Calculated properties

| Compound | Symmetry | System | Method | Remark | Result |
|---|---|---|---|---|---|
| InNbO4 | C2/m | O vacancy, site 4i at 0.13 0 0.99 | HSE | - | transition level above valence band (-1/-2) 4.46 eV; transition level below conduction band (-1/-2) 0.59 eV |
| wolframite-type InVO₄ | P2/c | Mo on the vanadium site (Mo_{V}) | DD-RSH-CAM | further charges may be stable | transition level above valence band (+1/0) 2.34 eV; transition level below conduction band (+1/0) 1.53 eV |
| Sr2Sb2O2Se3 | C2/m | F on O's site | HSE | further charges may be stable; By its imaginary polar vibration the perfect crystal would distort at 0 K, and these numbers are for the undistorted form | transition level above valence band (+1/-1) 0.77 eV; transition level below conduction band (+1/-1) 0.39 eV |
| tetragonal ordered In₀.₅Al₀.₅Sb | I4̄2d | interstitial Al (Alᵢ) | r2SCAN+rVV10 with HSE06 band edges | - | transition level above valence band (+1/-1) 1.13 eV; transition level below conduction band (+1/-1) 0.20 eV |
| PKU-5 (Al4B6O15) | - | interstitial B | HSE | further charges may be stable | transition level above valence band (-1/-2) 7.00 eV; transition level below conduction band (-1/-2) 0.76 eV; transition level above valence band (-2/-3) 7.22 eV; transition level below conduction band (-2/-3) 0.54 eV |
| Ge₃₃.₃₃O₆₆.₆₇ glass | - | C interstitial (Cᵢ), mean of the individual site values | HSE | this method failed its lab check; a learned potential made the glass | transition level above valence band (+2/0) 2.91 eV; transition level below conduction band (+2/0) 2.31 eV |
| Al2SbAs | P-4m2 | Sb vacancy | DD-RSH-CAM | further charges may be stable | transition level above valence band (+1/-1) 0.58 eV; transition level below conduction band (+1/-1) 0.85 eV |
| tetragonal ordered AgGa₀.₅Al₀.₅Se₂ | I4̄ | Al-site vacancy (V_{Al}) | HSE | - | transition level above valence band (0/-1) 0.69 eV; transition level below conduction band (0/-1) 1.19 eV; transition level above valence band (-1/-2) 1.22 eV; transition level below conduction band (-1/-2) 0.66 eV |